diamond cubic Si (Fd-3m), Bi on Si's site next to S on Si's site, charge 0, spin 1/2, about Cs symmetry, nucleus: Si with 1 S at 2.33 Å and 3 Si at 2.33 to 2.35 Å, with the most spin, mean of 2 alike
functional: HSE06
remark: probably depends on the cell's size; the isotropic part lacks core polarization
weakest principal silicon-29 hyperfine coupling: -19.5 MHz
middle principal silicon-29 HFC value by magnitude: -19.8 MHz
largest-magnitude principal value of the ²⁹Si hyperfine tensor: -51.8 MHz

amorphous phase of In-Ga-Zn-O with 5:1:6 cation stoichiometry, In atom (bonded to 5 O at 2.06 to 2.65 Å), defect-free, quenched sample 5
functional: r2SCAN with semicore states
remark: such values missed their lab check, which had only other elements; a learned potential made the glass
C_Q(¹¹⁵In): 320 MHz

Aurivillius-phase Bi2O9SrTa2 (Cmc21, No. 36), phosphorus incorporated on the oxygen sublattice, on the 8b site with 1 Ta neighbours at a mean 1.89 Å, in the growth that favours it most, with chemical potentials relative to the elements of -3.95 eV for P and -2.25 eV for O
functional: r2SCAN with HSE06 band edges
remark: not checked against measurements
formation energy (charge -1, Fermi level at VBM): 9.69 eV

cobalt silicide CoSi2 (Fm-3m, No. 225), fluorite-type structure, under a constant hydrostatic tension of 2 GPa, in shear on (001) along [110], other stresses relaxed, stress and strain counted from the hydrostatic state
functional: r2SCAN
remark: past the first instability in r2SCAN
strain enthalpy at 14% shear strain: 67.8 meV/atom

amorphous indium gallium oxide with an atomic In:Ga ratio of 1:5, Ga atom (bonded to 4 O; 2.90 Å from the defect) at interstitial H (charge -1; as H on metal; nearest metals Ga at 1.6 Å, Ga at 2.9 Å, In at 3.4 Å, In at 3.4 Å and Ga at 3.5 Å)
functional: HSE06 on r2SCAN geometries
remark: such values missed their lab check; a learned potential made the glass; usually not the lowest form at this charge
C_Q(⁷¹Ga): -17.5 MHz

short-circuited TiN(111)/Hf0.5Zr0.5O2(001)/TiN(111) capacitor with a polar Pca2_1 film and Ti-terminated electrodes, 8 cation planes thick, ordered alloy, rock-salt TiN strained to fit the film, abrupt single-domain model, polarization counted from cubic fluorite, with W in place of all the outermost cations and 1 O added for each outermost cation at its top interface, at the bottom electrode
functional: PBEsol with a finer k-mesh on r2SCAN+rVV10 geometries
remark: the same calculation in r2SCAN+rVV10 missed its lab check; sensitive to spin; includes any change in the interface's bonding
change in the interfacial barrier EC − EF on ferroelectric switching (P away from minus toward the electrode): 0.62 eV

ruthenium silicide RuSi (Pm-3m, No. 221), in hydrostatic tension
functional: r2SCAN
remark: past the first instability in r2SCAN
relative volume change at 6% mean linear strain: 19.1 %
relative volume change at 8% mean linear strain: 26.0 %
relative volume change at 10% mean linear strain: 33.1 %
relative volume change at 12% mean linear strain: 40.5 %
relative volume change at 14% mean linear strain: 48.2 %
relative volume change at 16% mean linear strain: 56.1 %

chlorine-terminated Ge(110) surface, reaction Ge2H6(g) + Cl* → GeH3* + GeH3Cl(g) (exchange with a surface group; the two bonds swap partners) at a surface Ge atom, 1.36 nm² cell
functional: r2SCAN+rVV10
remark: not checked against measurements; includes the strain of a crowded layer
adsorption energy of the reactant before it reacts (negative values mean binding): -0.30 eV
reaction energy ΔE, separated reactants → separated products, at the most favorable site found: -0.44 eV